First-principles data

Within DFT (r2SCAN), CuKHF6 [P1] is found to have a J_s of 0.10 T.
C6H4N2S2 [P21/c] was studied in r2SCAN+rVV10, where its V_zz(N) equals -8.44 ×10²¹ V/m², its nitrogen electric field gradient (EFG) asymmetry parameter equals 0.16, its N quadrupolar coupling magnitude equals 4.17 MHz, its highest NQR transition frequency for N equals 3.29 MHz, its V_zz(S) equals 15.5 ×10²¹ V/m² and its sulfur electric field gradient (EFG) asymmetry parameter equals 0.47.
GaBa2Ge3 [Fmmm] was studied in DFT (r2SCAN), where its worst-axis resistivity scaling figure of merit ρ_0 × λ equals 66.4 ×10⁻¹⁶ Ω m².
CaY2Sn2 [P4/mbm] was studied in DFT (r2SCAN), where its ħω_p equals 1.99 eV, its square root of the mean-square Fermi velocity equals 3.36 ×10⁵ m/s, its electrical resistivity times electron MFP equals 43.2 ×10⁻¹⁶ Ω m², its lowest plasma frequency ω_p equals 1.94 eV, its highest plasma frequency ω_p in any direction equals 2.09 eV and its ρλ along the most favorable axis equals 38.4 ×10⁻¹⁶ Ω m².
Pd4Ca3Ge2 [C2/m] was studied in DFT (r2SCAN), where its Pd 4d orbital occupancy per atom equals 9.5, its centre of gravity of the occupied Pd 4d states with respect to the Fermi energy equals -3.26 eV, its Ge 4s orbital occupancy per atom equals 1.6, its centre of gravity of the occupied Ge 4s states with respect to the Fermi energy equals -8.76 eV, its Ge 4p orbital occupancy per atom equals 3.3 and its centre of gravity of the occupied Ge 4p states with respect to the Fermi energy equals -2.96 eV.
The 99Ru Mössbauer spectrum of Y2Ru3Ga4 [Fmmm] was studied in DFT (r2SCAN), where its ⟨δ⟩ relative to Ru metal equals -0.19 mm/s.
The 121Sb Mössbauer effect in AgLaSbO [P4/nmm] was studied in DFT (r2SCAN), where its antimony isomer shift referenced to InSb equals 0.11 mm/s, its e²qQ for Sb equals 8.73 mm/s, its V_zz(Sb) equals -19.9 ×10²¹ V/m² and its antimony electric field gradient (EFG) asymmetry parameter equals 0.00.
AgNa2Rb3F9 [C2/m] was studied in hybrid DFT (HSE06), where its magnitude of the largest Ag magnetic moment within atomic spheres equals 0.41 μ_B and its magnitude of the largest F magnetic moment within atomic spheres equals 0.23 μ_B.
Within DFT (r2SCAN), PtRh2 [P-3m1] is found to have a Rh 4d partial density of states at the Fermi level per eV per Rh atom of 1.61 and a Pt 5d partial density of states at the Fermi level per eV per Pt atom of 1.13.
Within DFT (r2SCAN), GaLa2 [Pnma] is found to have a shear elastic modulus of 19.0 GPa, a modulus of elasticity of 49.4 GPa, a Poisson's ratio of 0.30, a density ρ of 6.51 g/cm3, a bulk modulus of elasticity of 41.4 GPa and a universal anisotropic index of 0.09.
IrTe6Br3 [R-3c] was studied in r2SCAN+rVV10, where its electron eff. mass (ab plane) equals 0.76 m_e and its electron effective mass along [001] equals 0.24 m_e.
AlZn2Ag6 [C2/c] was studied in DFT (r2SCAN), where its worst-axis resistivity scaling figure of merit ρ_0 × λ equals 12.8 ×10⁻¹⁶ Ω m².